Calculated properties

ordered Ta0.75Nb0.25P (Pmmm, #47)
functional: PET-OMat-S (machine-learned potential)
volume: 16.3 A^3/atom

dipotassium disulfide (KS) (P-62m, #189)
functional: AM05
volume: 30.8 A^3/atom